ωB97M-V/SMD//B3LYP-D4 run on second transition state in the aqueous cleavage of the Zn-O bond of Zn(OH)(H2O)2-OZn(OH)(H2O)2 (a cluster model of an oxide of In, Ga, Zn or Sn, such as IGZO or ITO) by H2O2 (keeping its O-O bond), 3 further explicit waters, etchant at 1 mol/L, a path on which the metal first binds the new group; at this point: Zn-O breaks finished: Wiberg bond order (WBO) of the zinc–oxygen bond to the leaving group = 0.04, IAO net charge q(Zn) of the central atom = 1.54 e, charge of the departing O atom in the intrinsic atomic orbital basis = -1.05 e
r²SCAN-D4//ωB97X-D3(BJ) run on appearance of Cl⁺ from gaseous CCl3Br under electron impact (co-products: CCl2Br + 2 e⁻) finished: 0 K thermochemical threshold energy = 15.74 eV
LAK on r²SCAN geometries run on amorphous InGaZnO4 quenched at 270 K/ps, Ga atom (bonded to 4 O; 3.38 Å from the defect) at an O vacancy (charge +2; the missing O was bonded to 1 In and 3 Zn; nearest metals Zn at 1.9 Å, Zn at 2.1 Å, In at 2.6 Å, Zn at 2.9 Å and Ga at 3.3 Å) (remark: such values missed their lab check; a learned potential made the glass; includes a lasting rearrangement of the glass) finished: ⁷¹Ga quadrupolar coupling constant C_Q = 31.6 MHz
ωB97M-V//ωB97X-D3(BJ) run on the gas-phase dissociation NbF3Cl2 → NbF2Cl2 + F (remark: not checked against measurements) finished: energy required to break the bond at T = 0 K = 4.77 eV